DFT results

According to r2SCAN meta-GGA, rutile-type iridium oxide (-1% [001] uniaxial strain) has a min. optical phonon freq. at Γ (imag. as negative) of 174.9 cm-1.
At the PET-OMat-S (machine-learned potential) level, GdCr2Ge2 [I4/mmm] shows a min. optical phonon freq. at Γ (imag. as negative) of -61.10 cm-1.
According to MACE-MPA-0+D3(BJ) (machine-learned potential), InGaAl2Se6 [R3] has a min. optical phonon freq. at Γ (imag. as negative) of 48.54 cm-1.
According to PET-MAD-S 1.6 (machine-learned potential), CsSn4As3 [P4/mmm] (remark: doubtful: it relaxed to a cell whose proportions differ from the given one's by over 8%) has a min. optical phonon freq. at Γ (imag. as negative) of -64.10 cm-1.
According to GGA-PBEsol, ScInO3 [R3c] (pressure: 3 GPa) has a min. optical phonon freq. at Γ (imag. as negative) of 143.7 cm-1, an average high-frequency dielectric constant of 4.771, a zero-frequency electronic refractive index (directional average) of 2.184 and a birefringence Δn (n_e − n_o) of -0.072.
At the GGA-PBEsol level, CrB-type calcium monosilicide [Cmcm] (pressure: 4 GPa) shows a min. optical phonon freq. at Γ (imag. as negative) of 163.3 cm-1.
According to DFT-LDA, RuNi [P4/mmm] ([001], [100] shear strain component = +3%) has a min. optical phonon freq. at Γ (imag. as negative) of 176.1 cm-1.
At the GGA-PBEsol level, Al8As7Sb [Pm] (-1% biaxial strain in the (001) plane) shows a min. optical phonon freq. at Γ (imag. as negative) of 50.82 cm-1.
At the BLYP level, wurtzite mercury telluride [P6_3mc] (+2.4% biaxial strain parallel to (11-20), zero out-of-plane strain) shows a min. optical phonon freq. at Γ (imag. as negative) of 23.22 cm-1.
At the vdW-DF-cx level, Sc2F3Br3 [R3] shows a min. optical phonon freq. at Γ (imag. as negative) of 62.05 cm-1.
At the PET-OMAD-S (machine-learned potential) level, Ga2PSb [R3m] (in the unit cell of Ga2AsSb) shows a min. optical phonon freq. at Γ (imag. as negative) of 60.87 cm-1.
According to GGA-PBE, HgInGaTe4 [I-4] (+2.25% biaxial strain parallel to (001), zero out-of-plane strain) has a min. optical phonon freq. at Γ (imag. as negative) of 37.58 cm-1.
According to r2SCAN meta-GGA, MoSiC2 [P3m1] (under uniaxial strain of +3% in the [0001] direction, other dimensions fixed) has a min. optical phonon freq. at Γ (imag. as negative) of 165.7 cm-1.
According to SevenNet-l3i5 (machine-learned potential), Zn2HfSnO6 [R3] has a min. optical phonon freq. at Γ (imag. as negative) of 65.80 cm-1.
According to SevenNet-l3i5 (machine-learned potential), Ba3W2O8 [R-3m] has a min. optical phonon freq. at Γ (imag. as negative) of -173.3 cm-1.
At the MACE-MPA-0 (machine-learned potential) level, Ag2Ga3 [P-3m1] shows a min. optical phonon freq. at Γ (imag. as negative) of 45.24 cm-1.